According to r2SCAN, a chlorine–silicon defect pair (Cl_O–Si_Zr) in monoclinic zirconia [#14] (defect charge -1, O site with CN = 3, C1 point symmetry) has an interatomic distance d_Si–O from the defect Si, averaged over 2 adjacent O atoms of 1.694 Å and a total spin magnetic moment of 0 Bohr magnetons.